formula, case, theory, unit-cell parameter a [Å], b-axis length [Å], separation of the outermost nuclei along the surface normal [Å], ⟨d_NN⟩ at the dopant site [Å], ΔA_atom/A_atom [%]
SbAsO4, "F dopant on an O site (F_{O}) (site 3 of 3) in a sheet, site fraction 1/16", r2SCAN, 5.004, 6.949, 3.434, 1.912, 2.596